Computed values

With HSE, we obtain for V_O defect in the interface region of a-Al<sub>2</sub>O<sub>3</sub> on a-InGa<sub>3</sub>Zn<sub>2</sub>O<sub>8</sub> (0.3 Å deep in the a-InGa<sub>3</sub>Zn<sub>2</sub>O<sub>8</sub> layer measured from interface 1, bonded to 1 Al, 1 Ga and 1 Zn) (remark: one site in one model) a spin-only total magnetic moment of the supercell, charge state 0 of 0.00 Bohr magnetons and a minimum cross-vacancy Ga-Zn distance, q = 0 of 2.39 Å.
With rev-vdW-DF2, we obtain for the reaction Ti(NH3)CpCl2* → TiCpCl2* + NH3* on N/Ti-terminated TiN(100) (remark: this method puts whole depositions too far uphill) a ΔE<sub>rxn</sub> (species adsorbed separately) of -0.92 eV.
With scalar-relativistic Hartree-Fock, we obtain for the isolated neutral Br–Au diatomic system (zero of energy at infinitely separated atoms, lowest electronic state obtained) (remark: not checked against measurements) an E<sub>int</sub> at R = 1.4 Å of 36.74 eV, an E<sub>int</sub> at R = 1.5 Å of 23.07 eV, an E<sub>int</sub> at R = 1.6 Å of 14.10 eV, an E<sub>int</sub> at R = 1.8 Å of 4.346 eV, an E<sub>int</sub> at R = 2 Å of 0.276 eV and an E<sub>int</sub> at R = 2.2 Å of -1.234 eV.
Calculations on the band of the antisymmetric C-H stretch of CH2 bonded to two C (mixed with the antisymmetric C-H stretch of CH2 bonded to C and Si; antisymmetric C-H stretch of CH3 bonded to C; one mode per cell) at the reacting site after the step N-H* + Si(nPr)Cl3 → N-Si(nPr)Cl2* + HCl on β-Si<sub>3</sub>N<sub>4</sub>(0001) functionalized with NH<sub>2</sub> at 6.0/nm² and NH at 6.0/nm² (in-plane cell area of 1.5 nm²) with GGA-PBEsol (remark: such values missed their lab check in r2SCAN+rVV10; the product may have lower forms) yield a harmonic vibrational frequency of 2990 cm^-1.
Calculations on an oxygen vacancy close to the interface between amorphous Al<sub>2</sub>O<sub>3</sub> and (-201) β-Ga<sub>2</sub>O<sub>3</sub> (3.3 Å into the β-Ga2O3 from interface 1, total charge +1, reaction: H in the O vacancy → the vacancy + H on a nearby anion) with r²SCAN (remark: one path at one site in one model; the products have a lower arrangement; not checked against measurements) yield a barrier height for the reverse reaction of 0.33 eV and a ΔE = E<sub>final</sub> − E<sub>initial</sub> of 2.10 eV.
Calculations on an ordered monolayer of the carboxylic acid C5H10O2 (R-COOH → RCOO* + ½ H2, R = butyl) on bare Au(111) surface (packing density 4.58 molecules/nm², 1 per supercell) with BEEF-vdW on rev-vdW-DF2 geometries (remark: this kind of calculation missed its lab check; such changes were mostly too negative; without the herringbone reconstruction) yield a change in work function after coating (Δφ) of -0.62 eV.
Calculations on Fe-substituted polar orthorhombic ZrO<sub>2</sub> with Fe on 6.25% of cation sites and 1.56% of the O sites vacant to compensate it (no applied stress, random alloy modelled by one Zr<sub>30</sub>Fe<sub>2</sub>O<sub>63</sub> SQS, single-domain, axis convention: 1 the longest axis, 3 parallel to P on the fluorite-referenced branch) with GGA-PBEsol (remark: not checked against measurements) yield a stiffness matrix element C44 of 70 GPa, a stiffness matrix element C55 of 68 GPa and a stiffness matrix element C66 of 103 GPa.
With r²SCAN, we obtain for O vacancy with added F near the amorphous HfO<sub>2</sub>/amorphous In<sub>3</sub>GaZn<sub>2</sub>O<sub>8</sub> interface (d<sub>int</sub> = 6.4 Å (in a-In<sub>3</sub>GaZn<sub>2</sub>O<sub>8</sub>, from interface #1)) (remark: one site in one model; not checked against measurements) an energy released on binding a free F atom, with the defect in charge state +1 both before and after of 6.05 eV.
With rev-vdW-DF2//r²SCAN+rVV10, we obtain for MgCp2 adsorbed on α-cristobalite SiO2(101) with 4.9 Si-CH3 per nm² (coverage 0.61 per nm², intact) (remark: not checked against measurements) an E<sub>ad</sub> (negative values indicate attraction to the surface) of -0.43 eV.
With a collision-limit estimate on ωB97M-V//PBE0-D3(BJ), we obtain for the gas-phase reaction ZnH(NMe2) → ZnH + NMe2 (remark: not checked against measurements) a common logarithm of an upper bound on the high-pressure-limit rate constant in s⁻¹ at 200 °C of -13.8, a common logarithm of an upper bound on the high-pressure-limit rate constant in s⁻¹ at 300 °C of -8.3 and a common logarithm of an upper bound on the high-pressure-limit rate constant in s⁻¹ at 400 °C of -4.4.
With ωB97M-V//ωB97X-D3(BJ), we obtain for the gas-phase dissociation Mo(NtBu)2(NH2)⁺ → Mo(NtBu)2⁺ + NH2 (remark: not checked against measurements) a 0 K dissociation energy of 3.61 eV.
Calculations on the reaction GaCl3(g) + H* → GaCl2* + HCl(g) (exchange with a surface group; the two bonds swap partners) at a surface Si atom on Si(001) surface with a 2×1 surface unit cell and H termination (A = 2.36 nm² per surface cell) with transition-state theory on rev-vdW-DF2//r²SCAN+rVV10 (remark: not checked against measurements) yield a log10 of the number of barrier crossings per second per free site from the gas at 1 Torr, 400 °C of -1.9, a log10 of the number of barrier crossings per second per free site from the gas at 1 Torr, 600 °C of -0.8, a log10 of the number of barrier crossings per second per free site from the gas at 1 Torr, 800 °C of -0.2, a log10 of the number of barrier crossings per second per free site from the gas at 1 Torr, 1000 °C of 0.3, a log10 of the rate coefficient in s⁻¹ for crossing the barrier out of the adsorbed state at 400 °C of 5.1 and a log10 of the rate coefficient in s⁻¹ for crossing the barrier out of the adsorbed state at 600 °C of 7.0.
With r²SCAN, we obtain for interstitial H paired with Mo substituting for Al in cubic Al in Fm-3m (supercell of 108 sites, pair distance 1.75 Å, 4 shared host neighbours, H with 5 neighbouring Al) a change in relaxation volume upon pair formation of -0.8 Å³, a largest shift in position of any host atom of 0.08 Å, a Mo Bader charge of -1.70 e, a shortest Mo-Al interatomic distance of 2.79 Å, a displacement of Mo from the ideal lattice site of 0.01 Å and a H Bader charge of -1.07 e.
With transition-state theory on r²SCAN+rVV10, we obtain for HfCl4 adsorbed on a full inhibitor layer of 1,2,4-triazole (bound by triazole → C2H3N3*; 3.8 per nm²) on clean Ru(0001) surface (A = 1.57 nm² per cell) (remark: not checked against measurements; with estimated vibrations) an activation energy of non-dissociative desorption at 250 °C (Arrhenius) of 2.61 eV, a log10(A<sub>des</sub> / s⁻¹) for molecular desorption at 250 °C of 17.6, a log10(k<sub>des</sub>/s⁻¹) for molecular desorption at 150 °C of -13.6, a log10(k<sub>des</sub>/s⁻¹) for molecular desorption at 250 °C of -7.6 and a log10(k<sub>des</sub>/s⁻¹) for molecular desorption at 350 °C of -3.6.
With one-shot HSE06 on r²SCAN+rVV10 orbitals and geometries, we obtain for a free-standing (101) film of 6 cation layers cut from tetragonal (P42/nmc) Hf0.5Zr0.5O2 (indexed on a 3.6 × 3.6 × 5.2 Å cell, Hf and Zr in alternate planes, bare, doped with 1 La for Hf and 1 interstitial H per 45 Å² cell, dopants in the outermost cation layer) (remark: not checked against measurements; the k-mesh can miss a band edge) a dopant-side surface ionization potential of 6.65 eV, an E<sub>vac</sub> − E<sub>VBM</sub> at the far surface of 7.89 eV, an electron affinity E<sub>ea</sub> of the film face nearer the dopant atoms of 1.04 eV, an electron affinity of the far surface of 2.29 eV and a calculated bandgap (counting any surface states) of 5.6 eV.
With r²SCAN + one-dimensional multiphonon theory with HSE06 coupling, we obtain for Pd on Hf's site in monoclinic HfO2 in P21/c (net spin 1 μB at charge -1 and 0 μB at charge -2, in a metastable form at charge -1) (remark: a lower electronic state was found; the carrier changes its orbital on the way; from an extrapolated curve; other routes probably dominate; such values missed their lab check badly, and real capture can be far faster) an electron capture cross section by direct multiphonon emission at 300 K for the defect in charge state -1 of 5.3e-23 cm².
With r²SCAN, we obtain for Mg-Ta co-doped wurtzite AlN with 33.3% Mg and 16.7% Ta on the cation sites (fully relaxed, one Al<sub>24</sub>Mg<sub>16</sub>Ta<sub>8</sub>N<sub>48</sub> SQS, lowest unconstrained polarization switching pathway found for 48 f.u.) (remark: not checked against measurements; the saddle is unconfirmed) a ferroelectric switching barrier of 14.4 meV per formula unit.
With RPBE, we obtain for the Co vacancy on Si-terminated fluorite CoSi2(311) (ideal cut, lowest-energy termination) (remark: the same calculation in r2SCAN missed its lab check on pure metals' adatoms; a lower path may exist; a lower form of the defect may exist; may depend on the cell's size; this ideal face wouldn't be stable in equilibrium) a migration barrier parallel to [0-11] of 0.90 eV.
Calculations on zinc blende Al0.75Sc0.25N with Ge on 12.5% of the cation sites and compensating vacancies on 4.17% of the cation sites (stress-free, one quasi-random Al28Sc12Ge6N48 cell) with GGA-PBEsol (remark: not checked against measurements) yield a total energy difference with respect to the wurtzite phase of 85.8 meV per formula unit.
Calculations on an H atom (neighbours Ga at 1.60 Å (which has 3 O), In at 2.21 Å (4 O); nearest O at 2.82 and 2.87 Å) at an O vacancy holding one H (charge +1; as H on metal; the missing O was bonded to 1 In, 1 Ga and 1 Zn; nearest metals Ga at 1.8 Å, In at 2.3 Å, Zn at 2.6 Å, Ga at 3.3 Å and Zn at 3.5 Å) in amorphous multicomponent oxide with In, Ga and Zn cations in a mole ratio of 2:1:1 with LAK on r²SCAN geometries (remark: such values missed their lab check, which had only other elements; a learned potential made the glass) yield a ²H quadrupole coupling constant C_Q of 0.070 MHz and a quadrupolar asymmetry parameter η<sub>Q</sub> of 0.22.
With ωB97M-V//ωB97X-D3(BJ), we obtain for the gas-phase dissociation SiF2Br⁻ → SiF2⁻ + Br (remark: not checked against measurements) a 0 K dissociation energy of 4.37 eV.
With r²SCAN + dilute-defect thermodynamics, we obtain for Mo5Si3 in I4/mcm (0.2 at.% excess Si) (remark: this method missed its lab check on diffusion in compounds) a Q<sub>eff</sub> (E<sub>f</sub> + E<sub>m</sub>) for diffusion via Mo interstitials, ⊥ c, 300 °C of 7.52 eV and a Q<sub>eff</sub> (E<sub>f</sub> + E<sub>m</sub>) for diffusion via Si interstitials, ⊥ c, 300 °C of 5.25 eV.
Calculations on the anation of aqueous [Zn(H<sub>2</sub>O)<sub>6</sub>]²⁺ by F⁻ yielding [ZnF(H<sub>2</sub>O)<sub>5</sub>]⁺ + H<sub>2</sub>O with ωB97M-V/SMD//B3LYP-D4 with 12 explicit outer waters plus a DLPNO-CCSD(T) correction found without them (remark: the same calculation in ωB97M-V/SMD missed its lab check; the method's mean absolute error on like measurements is 2.3 log units) yield a lg K for complex formation at 25 °C of 4.2.
With scalar-relativistic CCSD(T), we obtain for the isolated neutral Cl–Co diatomic system (lowest electronic state obtained, classical binary collision, repulsive part of the potential only, energy in the centre-of-mass frame) (remark: not checked against measurements) a momentum-transfer cross section at 100 eV of 2.93 Å², a momentum-transfer cross section at 300 eV of 1.77 Å², a momentum-transfer cross section at 1000 eV of 0.935 Å² and a momentum-transfer cross section at 3000 eV of 0.441 Å².